Calculated properties

Formula & Space group & System & Theory & Work function [eV] \\
\hline
(101) BaCo$_2$N$_2$ surface & I4/mcm & 7.5 Å film & HISS+SOC & 3.3 \\
(010) Sr$_2$Ga$_2$Ge surface & C2/m & 4.2 Å film & DFT-HSE06 & 2.8 \\
CuNi3Sn2Sb & Cm & (010) surface, 8.0 Å film & DFT-r2SCAN & 4.6 \\
(010) Zr$_2$Mo$_3$Si$_4$ surface & P2$_1$/c & 13.4 Å film & AM05 & 3.4 \\
(110) ScAg$_4$ surface & I4/m & 9.2 Å film & HSE03 & 4.1 \\
Ti$_3$V$_2$C$_5$ & - & (010) surface slab, about 8 Å thick & DFT-r2SCAN & 4.2 \\
TaMo7 & R-3m & (10-10) surface, 5.1 Å film & DFT-r2SCAN & 4.1 \\
(100) Ir$_4$Ni$_5$ surface & I4/mmm & 7.8 Å film & r²SCAN+rVV10 & 4.5 \\
(10$\bar{1}$0) LaIr surface & P6$_3$/mmc & 15.4 Å film & DFT-PBEsol & 2.2 \\
(100) Ta$_2$Nb surface & I4/mmm & 9.8 Å film & HISS+SOC & 3.6 \\
(10$\bar{1}$0) Y$_3$Sb$_2$S surface & P$\bar{3}$m1 & 14.4 Å film & DFT-HSE06 & 3.4 \\
Sr2MgIn2 & P4/mbm & (100) surface, 7.9 Å film & DFT-PBEsol & 2.7 \\
(100) PtSnTe surface & Pca2$_1$ & 13.0 Å film & DFT-PBEsol & 4.6 \\
BaIr2B2 & I4/mmm & (101) surface, 7.4 Å film & DFT-r2SCAN & 4.2 \\
(11$\bar{2}$0) MgLaPd$_4$In$_2$ surface & R$\bar{3}$m & 6.8 Å film & DFT-PBEsol & 4.0 \\
(101) tetragonal VIr surface & - & 8.7 Å film & DFT (LDA) & 4.4 \\